crystal, space group, theory, result
O11V6, #2, r2SCAN+U, net magnetization 0.47 μ_B/atom
CaS6Ta3, #193, r²SCAN, "resistivity × MFP, worst axis 131 ×10⁻¹⁶ Ω m²"
Ba2CuSn2Zn, #187, r²SCAN, number of 5s electrons per tin atom in filled states 1.7; centroid of the occupied Sn 5s PDOS (E_F = 0) -6.86 eV; number of 5p electrons per tin atom in filled states 4.0; centroid of the occupied Sn 5p PDOS (E_F = 0) -1.41 eV
CrTi2V3, #166, r²SCAN, nearest-neighbour bond length d(V–Cr) 2.46 Å; nearest-neighbour bond length d(Ti–V) 2.87 Å